Task: estimate the DFT-r2SCAN result for monoclinic cesium rubidium gold oxide Cs₆Rb₂Au₂O in #12.
Answer: O quadrupolar coupling constant CQ (absolute value) 0.131 MHz and highest NQR transition frequency for O 0.038 MHz

Q: What does DFT-r2SCAN give for tetragonal LiPd₂Tl intermetallic in #139?
A: The Pd quadrupolar coupling constant CQ (absolute value) is 102 MHz, the highest NQR transition frequency for Pd is 30.7 MHz, the thallium electric field gradient (Vzz) is -15.8 ×10²¹ V/m² and the asymmetry parameter of the electric field gradient at Tl is 0.00.

Task: estimate the DFT-r2SCAN result for monoclinic NpAsS in #11.
Answer: S quadrupolar coupling constant CQ (absolute value) 2.94 MHz and highest NQR transition frequency for S 1.47 MHz

Q: What does r²SCAN+rVV10 give for triclinic C₈H₁₆CuN₈Ni in #2?
A: The Ni quadrupolar coupling constant CQ (absolute value) is 17.3 MHz and the highest NQR transition frequency for Ni is 8.66 MHz.

Task: estimate the DFT-r2SCAN result for orthorhombic titanium cobalt arsenide TiCoAs in #62.
Answer: Co quadrupolar coupling constant CQ (absolute value) 12.6 MHz, highest NQR transition frequency for Co 2.66 MHz, arsenic electric field gradient (Vzz) 3.32 ×10²¹ V/m², asymmetry parameter of the electric field gradient at As 0.23, As quadrupolar coupling constant CQ (absolute value) 25.0 MHz and highest NQR transition frequency for As 12.6 MHz

Task: estimate the DFT-r2SCAN result for KPd(SO4)2 in C2/m.
Answer: S quadrupolar coupling constant CQ (absolute value) 5.28 MHz and highest NQR transition frequency for S 2.73 MHz

Q: What does DFT-r2SCAN give for hexagonal thorium copper silicide ThCuSi in #187?
A: The Cu quadrupolar coupling constant CQ (absolute value) is 24.7 MHz, the highest NQR transition frequency for Cu is 12.4 MHz, the silicon electric field gradient (Vzz) is -0.12 ×10²¹ V/m² and the asymmetry parameter of the electric field gradient at Si is 0.00.

Q: What does DFT-r2SCAN give for orthorhombic Ca₂Ga₂Sn intermetallic in #65?
A: The Ga quadrupolar coupling constant CQ (absolute value) is 22.0 MHz, the highest NQR transition frequency for Ga is 12.3 MHz, the tin electric field gradient (Vzz) is -26.1 ×10²¹ V/m² and the asymmetry parameter of the electric field gradient at Sn is 0.12.

Q: What does DFT-r2SCAN give for CaLaCu2 in P21/m?
A: The La quadrupolar coupling constant CQ (absolute value) is 28.6 MHz and the highest NQR transition frequency for La is 6.11 MHz.

Q: What does DFT-r2SCAN give for Sc3Ni4Ge2Si2 in Immm?
A: The Ge quadrupolar coupling constant CQ (absolute value) is 28.1 MHz, the highest NQR transition frequency for Ge is 4.50 MHz, the silicon electric field gradient (Vzz) is 2.97 ×10²¹ V/m² and the asymmetry parameter of the electric field gradient at Si is 0.48.

Q: What does DFT-r2SCAN give for ZnInF5 in C2/c?
A: The In quadrupolar coupling constant CQ (absolute value) is 154 MHz and the highest NQR transition frequency for In is 25.3 MHz.

Task: estimate the r²SCAN+U result for CuMn(SeO4)2 in C2/m.
Answer: Mn quadrupolar coupling constant CQ (absolute value) 40.7 MHz, highest NQR transition frequency for Mn 11.1 MHz, selenium electric field gradient (Vzz) -5.96 ×10²¹ V/m² and asymmetry parameter of the electric field gradient at Se 0.31

Task: estimate the r²SCAN+rVV10 result for monoclinic barium actinium aluminum telluride BaAcAlTe₄ in #11.
Answer: Al quadrupolar coupling constant CQ (absolute value) 1.22 MHz, highest NQR transition frequency for Al 0.365 MHz, actinium electric field gradient (Vzz) 16.8 ×10²¹ V/m² and asymmetry parameter of the electric field gradient at Ac 0.96

Task: estimate the DFT-r2SCAN result for tetragonal AgBeAsO₄ in #82.
Answer: O quadrupolar coupling constant CQ (absolute value) 7.98 MHz and highest NQR transition frequency for O 2.37 MHz

Task: estimate the DFT-r2SCAN result for monoclinic bismuth magnesium titanium oxide Bi₂MgTiO₆ in #14.
Answer: Mg quadrupolar coupling constant CQ (absolute value) 1.42 MHz, highest NQR transition frequency for Mg 0.394 MHz, titanium electric field gradient (Vzz) 0.47 ×10²¹ V/m², asymmetry parameter of the electric field gradient at Ti 0.48, Ti quadrupolar coupling constant CQ (absolute value) 2.79 MHz and highest NQR transition frequency for Ti 0.582 MHz

Q: What does DFT-r2SCAN give for tetragonal La₂Au₄InAl₃ intermetallic in #115?
A: The In quadrupolar coupling constant CQ (absolute value) is 76.9 MHz and the highest NQR transition frequency for In is 12.8 MHz.